Simulation summary

With PBEsol on HSE06 geometries, we obtain for the Se_O defect in monoclinic gallium sesquioxide (charge +1, spin 1/2, on the O site with 3 Ga at a mean 1.91 Å, about C1 symmetry, nucleus: Se with 3 Ga at 2.32 to 2.51 Å and 1 O at 2.56 Å, part of the defect and with the most spin) (remark: this charge is never the stable one) a net spin on the atom (in its Voronoi cell) of 0.476 electrons.
Calculations on SiH₄/C54-TiSi₂(111) (Si termination, I precoverage 5.9 nm⁻²) (cell cross-section 1.36 nm^2) with rev-vdW-DF2 (remark: the layer has a lower arrangement that the search missed) yield a net Bader charge on the adsorbate of -0.02 e, a work function change on adsorption of 0.00 eV and a highest harmonic wavenumber of the adsorbate of 2181 cm-1.
With BEEF-vdW on rev-vdW-DF2 geometries, we obtain for an ordered monolayer of the carboxylic acid C12H22O2 (R-COOH → RCOO* + ½ H2, R = undec-10-enyl) on Ag(111) (clean surface) (coverage 4.63 molecules nm⁻², 1 per surface cell) (remark: not checked against measurements) a reaction energy per molecule (from the uncoated surface and the gas, negative if favourable) of -0.67 eV and a work function of the uncoated surface of 4.65 eV.
With rev-vdW-DF2, we obtain for SiCl₂F* → SiClF* + Cl* on Si-terminated HfSi(210) (b < c < a) (remark: this method missed its lab check) an activation barrier from the adsorbed reactant of 0.10 eV.